{"compound": "glassy Ga2O3", "system": "O atom (bonded to 3 Ga; 2.82 Å from the defect) at an O vacancy (charge 0; the missing O was bonded to 3 Ga; nearest metals Ga at 1.4 Å, Ga at 1.8 Å, Ga at 2.2 Å, Ga at 2.8 Å and Ga at 3.0 Å)", "method": "r²SCAN", "remark": "not checked against measurements; a learned potential made the glass; with the core hole its sign may differ", "initial-state O 1s binding-energy shift (relative to its element's mean in the defect-free film) [eV]": -0.39, "initial-state O 1s binding-energy shift (relative to the same atom without the defect) [eV]": 0.02}
{"compound": "a-In-Ga-O (cation ratio In:Ga = 1:5)", "system": "O atom (bonded to 3 Ga; 3.66 Å from the defect) at interstitial H (charge -1; as H on metal; nearest metals Ga at 1.6 Å, In at 2.1 Å, Ga at 3.0 Å, Ga at 3.0 Å and Ga at 3.3 Å)", "method": "r²SCAN", "remark": "not checked against measurements; a learned potential made the glass; usually not the lowest form at this charge; without the cell's charged background, about 0.2 eV higher per unit of positive charge; with the core hole its sign may differ", "initial-state O 1s binding-energy shift (relative to its element's mean in the defect-free film) [eV]": -0.22, "initial-state O 1s binding-energy shift (relative to the same atom without the defect) [eV]": -0.08}
{"compound": "a-Ga-Zn-O (cation ratio Ga:Zn = 5:1)", "system": "O atom (bonded to 3 Ga; 3.28 Å from the defect) at an O vacancy (charge +2; the missing O was bonded to 3 Ga; nearest metals Ga at 2.0 Å, Ga at 2.2 Å, Ga at 2.2 Å, Ga at 3.1 Å and Ga at 3.6 Å)", "method": "r²SCAN", "remark": "not checked against measurements; a learned potential made the glass; without the cell's charged background, about 0.2 eV higher per unit of positive charge; with the core hole its sign may differ", "initial-state O 1s binding-energy shift (relative to its element's mean in the defect-free film) [eV]": -0.51, "initial-state O 1s binding-energy shift (relative to the same atom without the defect) [eV]": -0.14}
{"compound": "a-Ga-Zn-O (cation ratio Ga:Zn = 1:1)", "system": "O atom (bonded to 1 Ga and 2 Zn; 2.82 Å from the defect) at an O vacancy holding two H (charge 0; as two H on metals; the missing O was bonded to 2 Ga and 1 Zn; nearest metals Ga at 1.8 Å, Zn at 2.0 Å, Zn at 3.0 Å, Zn at 3.1 Å and Ga at 3.2 Å)", "method": "r²SCAN", "remark": "not checked against measurements; a learned potential made the glass; includes a lasting rearrangement of the glass; with the core hole its sign may differ", "initial-state O 1s binding-energy shift (relative to its element's mean in the defect-free film) [eV]": -0.49, "initial-state O 1s binding-energy shift (relative to the same atom without the defect) [eV]": 0.00}